GeSb2Te4 (R3m), sheet, 2 layers; LDA; energy of cleavage 0.4 J m⁻²
Nb6PtAu (Pm-3); r2SCAN+rVV10; calculated band gap Eg 0.0 eV
(001)-oriented delta-TiN surface, 4.2 Å film; PBE; electron work function 2.6 eV [observed: TiN (Fm-3m): work function = 4.7 eV]
WBa2TeO8 (I-4); PBEsol (remark: doubtful: it includes the strain energy of another functional's geometry); excess enthalpy over a mechanical mixture of I41/a BaWO4 and I41/a BaTeO4 0.648 meV/atom
Mo2WSi6 (C222), neutral Si vacancy (VSi) (next to 2 Mo, 5 Si and 3 W), 36-atom cell, from the pure elements; PBEsol; defect formation energy 1.6 eV
CrAgP2Se6 (C2), two-dimensional structure, 1 layer; r2SCAN; magnetization M 0.3 μ_B/atom
alpha-SnO (P4/nmm); PBEsol; electronic DOS in a window of about ±0.2 eV centered on the Fermi energy 0.043 states/eV per atom
(11-20)-oriented SnCdSrH2 surface (P3m1), 7.1 Å film; r2SCAN; electron affinity (EA) 3.5 eV
BiSbSe2Te, sheet; PBEsol; electron affinity (EA) 4.8 eV
(001)-oriented Sn2Ti3Sb2 surface (C2/m), 10.7 Å film; PBEsol; electron work function 4.5 eV
(110)-oriented fcc In surface, 9.8 Å film; r2SCAN+D4; electronic DOS in a window of about ±0.2 eV centered on the Fermi energy 0.555 states/eV per atom
(11-20)-oriented Pb3SSeTe surface (P3m1), 4.4 Å film; r2SCAN; calculated lowest direct bandgap 1.882 eV